Compound, Space group, measured, Functional, Result
trigonal NbMo₃Ga₂C₂, P3m1, -, r²SCAN, partial DOS of Nb 4d states at EF per eV and Nb atom 0.89; partial DOS of Mo 4d states at EF per eV and Mo atom 0.93; partial DOS of Ga 4s states at EF per eV and Ga atom 0.074; partial DOS of Ga 4p states at EF per eV and Ga atom 0.19; partial DOS of C 2p states at EF per eV and C atom 0.12
cubic Ba₃SnN, Pm3̄m, -, r2SCAN+rVV10, DOS(EF) (with SOC) 1.28 per eV per atom
Mg5Ag6Al, Immm, -, r²SCAN, reflectance trough wavelength 690 nm; reflectance at the dip 58 %
tetragonal SrCd₂Ge₂, I4/mmm, -, r²SCAN, average Bader charge of Sr 1.42 e; average Bader charge of Cd 0.08 e; average Bader charge of Ge -0.79 e
Ag2NiI4, Fmm2, -, r2SCAN+U+rVV10 shifted to the HSE06 gap, refractive index in the long-wavelength limit 2.20; optical dielectric constant 4.83; real refractive index (589 nm) 2.54; static electronic birefringence 0.107; optical anisotropy Δn (589 nm) 0.315; photon energy at which the direct absorption coefficient reaches 1 μm⁻¹ 2.13 eV
L12 Mn3Rh, Pm-3m, -, r²SCAN, Mn 3d PDOS per atom integrated over occupied states 5.6; occupied Mn 3d band center relative to the Fermi level -3.34 eV; Rh 4d PDOS per atom integrated over occupied states 8.5; occupied Rh 4d band center relative to the Fermi level -2.80 eV
V15Rh, Pm-3m, -, r²SCAN, calculated bandgap energy 0.00 eV
rhombohedral SnBiSb₂, R3̄m, -, r2SCAN+rVV10, bandgap calculated with spin–orbit coupling (SOC) 0.00 eV
cubic Ba₄Cu₃TiO₉, Pm3̄n, -, r2SCAN+U, magnetization M 0.00 μB/atom
monoclinic Ra₂Cu₂PaSe₅, C2/m, -, r2SCAN+rVV10, Pa spin moment magnitude (with SOC) 0.72 μB
cotunnite-type manganous fluoride, -, "MnF2 (rutile type, P42/mnm): Debye temperature 367 K (derived from elastic constants); MnF2 (rutile, P42/mnm): longitudinal speed of sound 5.738 km/s (298 K, isotropic Hill average from single-crystal elastic constants, resonance), transverse speed of sound 2.76 km/s (polycrystal)", r2SCAN+U, "B/G 2.88; vl 5.09 km/s; sound velocity vT (shear mode) 2.48 km/s; mean sound velocity vm 2.78 km/s; T_Debye 375 K; κL,min 1.1 W/m·K"
Tl3Mg2SnCl9, P-3m1, -, r2SCAN+rVV10, average Bader charge of Tl 0.81 e; average Bader charge of Mg 1.74 e; average Bader charge of Sn 1.39 e; average Bader charge of Cl -0.81 e